Within r2SCAN on r2SCAN+rVV10 geometries, a surface Mo atom (bonded to 10 Mo, and to Cl of the adsorbate; level with the adsorbate-free surface's top heavy atom; one of 7 alike) beside reacted Si2Cl6 (split into 2 × ClSi (on Mo) and 4 × Cl (on Mo)) on clean (110) surface of molybdenum (coverage 0.89 per nm²) (remark: other products may be lower) is found to have a ground-state QTAIM charge of Mo of 0.16 e, a final-state partial charge on Mo from Bader analysis, including the charge of the core hole of -0.26 e and a full span of initial-state Mo 3d5/2 XPS shifts within the set of like atoms (highest − lowest) of 0.09 eV.

CH$_3$CH(CH$_3$)O transfer from adsorbed Al(CH$_3$CH(CH$_3$)O) to the Al-terminated Al$_3$Ti(110) surface leaving an adsorbed Al atom was studied in harmonic transition-state theory on optB88-vdW//rev-vdW-DF2 (remark: the same calculation in rev-vdW-DF2 missed its lab check on barriers), where its log10 k$_{fwd}$ (s⁻¹) at 200 °C equals 6.7, its log10 k$_{fwd}$ (s⁻¹) at 300 °C equals 7.6, its log10 k$_{fwd}$ (s⁻¹) at 400 °C equals 8.3 and its 300 °C reverse rate constant per site at unit coverages, log10(k/s⁻¹) equals 7.4.

Within transition-state theory on r2SCAN+rVV10 (no better than guessing on published processes), the initial uptake of HfI4 after the inhibitor butanethiol (100 Pa; a layer with a one-molecule gap in each cell wherever it stays) on clean Cu(111) vs. amorphous HfO$_2$ with 6.7 OH/nm² (precursor at 10 Pa) (remark: this method missed its lab check on sticking probabilities; first steps on ideal surfaces, not a film's selectivity; one patch of a glass that a learned potential made; the limits are for a further step that takes 1 s or no time; this approach missed its lab check on selectivity; uptake on Cu(111) is rough; uptake on HfO2 is rough) is found to have a minimum log10 ratio of the uptake rate on Cu(111) to that on HfO$_2$ at 150 °C of -15.6, a minimum log10 ratio of the uptake rate on Cu(111) to that on HfO$_2$ at 250 °C of -15.9, an upper limit of log10 of the uptake rate on Cu(111) over that on HfO$_2$ at 150 °C of -11.7 and an upper limit of log10 of the uptake rate on Cu(111) over that on HfO$_2$ at 250 °C of -10.6.

SiMe3(NMe2) adsorbed on fluorinated wurtzite ZnO(10-10), with 11.9 F per nm² (coverage 0.75 per nm², intact) was studied in r2SCAN+rVV10 (remark: the surface is metastable, as it has a lower form; a bond of the surface opens), where its deformation energy of the surface equals 1.00 eV, its E$_{def}$(adsorbate) equals 0.22 eV, its interaction energy of the strained adsorbate and surface in the distortion/interaction analysis equals -2.84 eV and its adsorption energy contribution from nonlocal vdW correlation equals -0.41 eV.

Within r2SCAN+rVV10, the reaction [C2H5O]* + Hf(NMe2)4 → NMe2* + [C2H5O]Hf(NMe2)3 (Hf(NMe2)4 = tetrakis(dimethylamido)hafnium) at a full inhibitor layer of ethanol (bound by EtOH → C2H5O* + ½ H2; 5.4 per nm²) on bare cobalt(0001) (1.47 nm² cell) (remark: an unconfirmed saddle) is found to have a reacting Hf-O distance at the transition state of 2.28 Å, a reacting Hf-N distance at the transition state of 2.24 Å and a reacting N-Co distance at the transition state of 2.54 Å.

A C$_{i}$ center in aluminium nitride (AlN) (net spin 1 μB at charge -1 and 0 μB at charge -2, in a metastable form at charge -1) was studied in HISS (remark: this method missed its lab check), where its trap level E$_t$ − E$_v$ (-/2-) equals 4.83 eV and its trap depth E$_c$ − E$_t$ (-/2-) equals 1.78 eV.

The reaction HfCl4 → HfCl3* + Cl* at a full inhibitor layer of 1,3-diisopropylimidazol-2-ylidene (bound by IiPr → C9H15N2* + ½ H2; 1.3 per nm²) on bare tungsten(110) (1.48 nm² cell, gas at 10 Pa) was studied in transition-state theory on rev-vdW-DF2//r2SCAN+rVV10 (remark: not checked against measurements; the product can fall back, so it assumes a further step that takes 1 s; with estimated vibrations), where its lg(r$_{net}$ / s⁻¹) per site, competing pathways excluded, T = 150 °C equals 2.3, its lg(r$_{net}$ / s⁻¹) per site, competing pathways excluded, T = 250 °C equals 1.9 and its lg(r$_{net}$ / s⁻¹) per site, competing pathways excluded, T = 350 °C equals 1.7.

Within RPBE//r2SCAN+rVV10, the reaction Zn-O-H* + HfCl4 → Zn-O-HfCl3* + HCl (next cycle's ligand exchange; following O-H* + ZnMe2 → O-ZnMe* + CH4 and then O-ZnMe* + H2O → O-Zn(OH)* + CH4; the grafted Zn is bonded to one O and one OH of the surface) on silanol-terminated SiO$_2$(101) in the α-cristobalite structure, α$_{OH}$ = 4.9 OH/nm² (single silanols only) (1.63 nm² cell) (remark: not checked against measurements) is found to have a ΔE$_{ads}$ before reaction (negative if bound) of -0.97 eV, an E(separated products) − E(separated reactants) of 0.16 eV, an E(adsorbed products) − E(separated reactants), before desorption of 0.13 eV and a ΔE$_{des}$ of the gaseous product of 0.04 eV.

the gas-phase reaction TiCp2Me2 + HF → TiCpMe2F + CpH was studied in r2SCAN-D4//PBE0-D3(BJ) (remark: not checked against measurements), where its ΔH$_{rxn}$ at 298 K equals -53.7 kJ mol⁻¹.

Within HSE06 on r2SCAN+rVV10 geometries, zb-GaN:Sc with Sc on 33.3% of cation sites (stress-free, one quasi-random Ga32Sc16N48 cell) (remark: not checked against measurements) is found to have a total energy difference with respect to the wurtzite phase of 35.8 meV per formula unit.

A Hf atom (bonded to 1 F at 2.02 Å and 5 O at 2.02 to 2.19 Å; bonded to the added F; 3.1 Å into the monoclinic HfO2(010) from the electrode's outer plane) at F on O's site (1.6 Å into the monoclinic HfO2(010) from the electrode's outer plane) in a stack of TiN(001)/m-HfO$_2$(010)/TiN(001) stack with 7.5 extra O atoms per nm² was studied in PBEsol ΔSCF on r2SCAN geometries (remark: atoms' shifts narrowly missed their lab check; one small model of the interface; the shift's zero is unsure by a few tenths of an eV; the frozen core made Hf's shifts 21% too large in test molecules), where its binding-energy shift of the Hf 4f photoelectron line from its mean position in defect-free m-HfO$_2$(010) at 3–5.5 Å from the metal equals 0.23 eV, its initial-state Hf 4f binding-energy shift with respect to the mean peak position 3–5.5 Å from the metal in monoclinic HfO$_2$(010) without the defect equals 0.20 eV and its final-state part of the Hf 4f CLS vs. the mean line in pristine m-HfO$_2$(010) at 3–5.5 Å from the metal equals 0.03 eV.

gaseous MoO⁻ (quartet, anion of: molybdenum monoxide) was studied in r2SCAN-D4//ωB97X-D3(BJ) (remark: the doublet is spin-contaminated, so the true gap may differ much; a ground state's spin is unsure), where its ΔE$_{elec}$ (doublet − quartet) equals 0.16 eV.

an adlayer of atomic P on Si-terminated Mo3Si(110) (1.35 nm² cell) was studied in r2SCAN+rVV10//rev-vdW-DF2 (remark: not checked against measurements), where its mean reaction energy per adsorbate for forming the adlayer from PH$_3$(g) and H$_2$(g), at 13.3 nm⁻² equals -0.59 eV and its mean reaction energy per adsorbate for forming the adlayer from PH$_3$(g) and H$_2$(g), at 14.8 nm⁻² equals -0.47 eV.

V$_{Si}$–H$_{i}$ in 4H-carborundum (P6$_3$mc, hexagonal) (4H polytype, charge -2, spin 1/2, on the quasi-cubic site of Si, about C1 symmetry, nucleus: H with 1 C at 1.10 Å, part of the defect, 2.56 Å from the atom with the most spin) was studied in HSE06, where its smallest-magnitude principal value of the ¹H hyperfine tensor equals -1.57 MHz, its intermediate-magnitude principal value of the ¹H hyperfine tensor equals -2.82 MHz and its ¹H principal hyperfine coupling constant (largest in magnitude) equals 10.7 MHz.

gaseous As(CF3)⁻ (doublet, anion of: (trifluoromethyl)arsenic) was studied in ωB97X-D3(BJ), where its As–C distance equals 1.991 Å.

The reaction HfH* + 3 F* → HfHF3(g) at the added Hf atom (originally bonded to 6 F) on HfF$_4$(100) surface with one added formula unit of HfF$_4$ (1.52 nm² cell) was studied in rev-vdW-DF2//r2SCAN+rVV10 (remark: not checked against measurements), where its energy required for desorption of the etch product equals 1.41 eV.